Calculated properties

Crystal & Symmetry & Case & Theory & Remark & Result \\
\hline
AlCaGa$_{2}$Pd$_{4}$ & R$\bar{3}$m & - & r2SCAN+rVV10+SOC & doubtful & electronic DOS in a window of about ±0.4 eV centered on the Fermi energy 0.328 states/eV per atom \\
AgCu$_{2}$Se$_{4}$Sn & I$\bar{4}$2m & manganese incorporated on the tin sublattice, 1 of 4 replaced & r2SCAN & - & electronic DOS in a window of about ±0.4 eV centered on the Fermi energy 0.553 states/eV per atom; electron spin polarization in an energy window around E$_{F}$ 9.21 %; net spin magnetic moment per cell 2.293 μB; maximum atom-resolved spin moment 3.926 μB \\
AlCu$_{5}$P & P4/mmm & neutral hydrogen at an interstitial site, 28-atom cell, chemical potentials of the pure elements & SevenNet-0 (machine-learned potential) & doubtful: it relaxed to a cell whose proportions differ from the given one's by over 8% & formation energy E$_{f}$ 0.54 eV \\
Se$_{2}$Te$_{4}$Zr$_{3}$ & P$\bar{3}$m1 & tantalum incorporated on the zirconium sublattice (next to 6 Te), 1 of 12 replaced & PET-MAD-S 1.6 (machine-learned potential) & doubtful: it includes the strain energy of another functional's geometry & substitutional energy 2.07 eV \\
Y2NiAl4Si2 & I4/mmm & neutral Y vacancy, 36-atom cell, from the pure elements & TM & doubtful: it includes the strain energy of another functional's geometry & formation energy E$_{f}$ 3.48 eV \\
Cu$_{2}$HgSe$_{4}$Si & Pmn2$_{1}$ & calcium incorporated on the copper sublattice, 1 of 8 replaced & r2SCAN & - & unit-cell edge length a 8.237 Å; lattice constant b 6.885 Å; length of lattice vector c 6.635 Å; average nearest-neighbor distance at the 4-coordinate dopant site 2.795 Å; lattice volume change on a per-atom basis 4.379 % \\
RuSn$_{4}$(110) surface & Ccce & 11.0 Å thick layer & PBEsol & - & surface energy γ 0.88 J/m2 \\
UOS (uranium oxysulphide) & P4/nmm & - & r2SCAN+SOC & doubtful & electronic DOS in a window of about ±0.2 eV centered on the Fermi energy 0.266 states/eV per atom \\
AgPd$_{6}$Sb & P4/mmm & lithium incorporated on the silver sublattice, 1 of 4 replaced & HSE06 & - & substitutional energy -0.90 eV \\
Mo$_{3}$Nb$_{2}$W$_{6}$(110) surface & C2/m & 8.8 Å thick layer & r2SCAN+SOC & doubtful: it includes the strain energy of another functional's geometry & surface energy γ 3.36 J/m2 \\
CoFe$_{2}$Mn$_{3}$ & - & (010) film, ca. 8 Å thick, in the ordered crystal's own setting, outermost Mn sites occupied by Cr & PBEsol & doubtful: the cells may be in different spin or electronic states, so their differences needn't come from the stated change & net spin moment 1.19 μ_B/atom \\
CsCu$_{5}$Se$_{3}$(100) surface & Pmma & 14.9 Å thick layer & HSE06 & - & ionization potential 4.72 eV \\
Ge$_{3}$Se$_{3}$SnTe(11$\bar{2}$0) surface & R3m & 4.0 Å thick layer & HSE06 & - & ionization potential 5.23 eV \\
MgAg3ZnGa & P21/m & (001) surface, 8.9 Å film & HSE06 & - & calculated bandgap energy 0.00 eV \\
BiInO$_{4}$(100) surface & Cmmm & 10.2 Å thick layer & HSE06 & doubtful: it includes the strain energy of another functional's geometry & surface energy γ 1.72 J/m2 \\
Ag$_{4}$Cu(10$\bar{1}$1) surface & R$\bar{3}$m & 9.8 Å thick layer & EAM (force field) & - & surface energy γ 1.08 J/m2 \\
Bi$_{3}$O$_{12}$SbW$_{2}$ & Cm & - & PBEsol & - & mean separation ⟨d⟩ between bismuth and its 6 closest neighbors 2.423 Å; mean separation ⟨d⟩ between antimony and its 6 closest neighbors 2.360 Å \\
Au$_{4}$Ba$_{3}$La & P4/mmm & silver incorporated on the gold sublattice (8-fold site), 1 of 16 replaced & r2SCAN & - & unit-cell edge length a 3.930 Å; length of lattice vector c 15.81 Å; average nearest-neighbor distance at the 8-coordinate dopant site 3.467 Å; lattice volume change on a per-atom basis 0.310 % \\
Ag$_{3}$BiTe$_{4}$(010) surface & Pmn2$_{1}$ & 15.5 Å thick layer & r2SCAN & - & E$_{vac}$ − E$_{F}$ 5.04 eV \\
skippenite (Bi$_{2}$Se$_{2}$Te) & - & sodium incorporated on the bismuth sublattice, 1 of 14 replaced & HSE06 & doubtful: it includes the strain energy of another functional's geometry & substitutional energy 0.43 eV \\
Co2PdNi & I-4m2 & (100) surface, 5.4 Å film & PBEsol & - & E$_{vac}$ − E$_{F}$ 4.91 eV \\
Cr$_{2}$GaC (chromium gallium carbide) & R3m & (11$\bar{2}$0) facet, 8.5 Å thick layer & PBEsol & - & electronic DOS in a window of about ±0.2 eV centered on the Fermi energy 0.703 states/eV per atom; electron spin polarization in an energy window around E$_{F}$ 23.65 % \\
Cs2PtI2Br2 & Pmm2 & - & PET-OMat-S (machine-learned potential) & - & Debye temperature from elastic wave velocities 90.66 K \\
LaO$_{2}$SSc & Cmcm & - & SevenNet-0 (machine-learned potential) & - & E$_{form}$ -3.02 eV atom⁻¹ \\